First-principles data

Ge2Sb2S5 (P-3m1), electrons
functional: r2SCAN + spin-orbit coupling
remark: The undoped crystal's own electrons and holes change the coefficient by 10 μV/K or more up to 10²⁰ per cm³ at 300 K, up to 10²⁰ at 600 K and up to 10²¹ at 900 K, and the second set's often at heavier doping and lower temperature too. Those values hang on the overlap, and on giving electrons and holes the same relaxation time. r2SCAN can close a real gap. HSE06 gives these bands a gap of 0.07 eV
largest ratio of power factor to scattering time at 300 K: 8.6 ×10¹⁰ W/(m K² s)
largest ratio of power factor to scattering time at 600 K: 17 ×10¹⁰ W/(m K² s)
largest ratio of power factor to scattering time at 900 K: 21 ×10¹⁰ W/(m K² s)

YIr3B2 (P6/mmm)
functional: DFT (r2SCAN)
superconducting critical temperature T_c at μ* = 0.10: 7.2 K
superconducting critical temperature T_c at μ* = 0.16: 4.9 K

Ba4Bi3O10 (I4/mmm)
functional: DFT (r2SCAN)
percent change in lattice parameter a per 1% change in volume: 0.34
percentage lattice strain Δc/c at 1% volume dilatation: 0.31

GaCrV3Se8 (R3m)
functional: DFT (r2SCAN)
remark: without LO-TO splitting
highest-frequency Γ mode without LO–TO splitting: 332 1/cm

SrSnTeO6 (P312)
functional: DFT (r2SCAN)
high-frequency dielectric constant: 3.23
ε_ion: 5.49
refractive index: 1.80
birefringence magnitude: 0.163
below-bandgap Fresnel reflectance: 0.081
α_el: 13.4 Å³ per formula unit

ZnO (F-43m), at 300 K
functional: DFT (r2SCAN)
lattice component of thermal conductivity (κ_l): 53 W/m·K
lattice contribution to thermal conductivity in the isotopically pure limit: 60 W/m·K
lattice thermal conductivity at a grain size of 100 nm: 24 W/m·K
thermal diffusivity due to phonons: 19 mm²/s
volumetric specific heat at constant volume: 2.81 MJ/(m³ K)
mode-heat-capacity-weighted average anharmonic linewidth as a percentage of frequency: 0.72
experiment: ZnO (wurtzite, P63mc): thermal conductivity = 0.54 W/(cm K) (300 K)

LiHSeO3 (P212121)
functional: DFT (r2SCAN)
remark: without LO-TO splitting
highest-frequency Γ mode without LO–TO splitting: 2937 1/cm

CaZn2F6 (P-31m), electrons
functional: HSE06 + spin-orbit coupling
thermopower at 600 K for a doping level of 1e+18 cm⁻³: -504 μV/K
thermopower at 600 K for a doping level of 1e+19 cm⁻³: -308 μV/K
thermopower at 600 K for a doping level of 1e+20 cm⁻³: -131 μV/K